Crystal & Space group & System & Functional & Remark & Result & measured \\
\hline
Ni$_{3}$Si & P4/mmm & neutral vacancy on the Ni sublattice (site 1 of 2), under +2% of biaxial strain in the (001) plane, 32-atom cell, Si-rich & MACE-MPA-0 (machine-learned potential) & - & formation energy 0.76 eV & - \\
4H-Ag(0001) & - & 16.5 Å film & PBE & - & surface energy 0.84 J/m2 & Ag (Fm-3m): mean surface energy = 1.14 J/m² (crystal-vapour) \\
orthorhombic perovskite MgGeO$_{3}$(100) & - & 7.7 Å film & PBEsol & - & electron affinity 4.50 eV & - \\
zinc-blende InAs & F-43m & neutral In vacancy, 32-atom cell & PBE+D3 & doubtful: the moment doesn't fit the electron count, so bands are partly filled on this k-mesh & net spin moment of the cell 1.683 μB; largest spin moment on one atom 0.209 μB & - \\
CoNiCu$_{4}$ & R$\bar{3}$m & neutral Co antisite on the Ni site, 24-atom cell, from the pure elements & PBEsol & - & formation energy 0.74 eV & - \\
Ruddlesden–Popper Cs$_{2}$CdCl$_{4}$(100) & I4/mmm & 13.4 Å film & PBE & - & electron affinity 3.05 eV & - \\
SiO2 & Pna21 & - & PBE & - & calculated band gap 5.58 eV & SiO2 (amorphous, fused silica): band gap = 9.0 eV (298 K) \\
fluorite-type TiH$_{2}$ & - & - & WC & - & density of states within about 0.4 eV of the Fermi level 0.470 states/eV per atom & - \\
CsTlAgTiF6 & F-43m & - & SevenNet-l3i5 (machine-learned potential) & - & volume 21.8 Å³/atom & - \\
InS & - & atomically thin sheet & HSE06@PBE & - & ionization energy 6.93 eV & - \\
Fe$_{2}$PtNi$_{9}$ & Cmmm & - & MACE-MPA-0 (machine-learned potential) & - & shear modulus (Hill average) 92.63 GPa; Young's modulus (Hill average) 242.3 GPa; Poisson's ratio (Hill average) 0.308 & - \\
Ta$_{5}$Nb(100) & P2/m & 8.5 Å film & r2SCAN+D3(BJ)-ATM & - & surface energy 3.16 J/m2 & - \\
HfZr$_{2}$N$_{3}$ & P$\bar{3}$m1 & - & LDA & - & density of states within about 0.4 eV of the Fermi level 0.309 states/eV per atom & - \\
PbB$_{2}$GeO$_{6}$ & R$\bar{3}$ & Zn incorporated on the B sublattice, 1 in 8 & mBJ & - & calculated widest gap near the Fermi level 4.466 eV; calculated gap between filled and empty levels 0.000 eV & - \\
CdI2-type HfS$_{2}$ & - & atomically thin sheet, 2 layers & PBE+D3(BJ) & - & mean distance to the nearest neighbour 2.538 Å; height between the outermost atoms 8.699 Å; mean spacing of the layers 5.789 Å & - \\
VCo$_{2}$Al & Fm$\bar{3}$m & - & PET-OMat-S (machine-learned potential) & - & volume 11.9 Å³/atom & - \\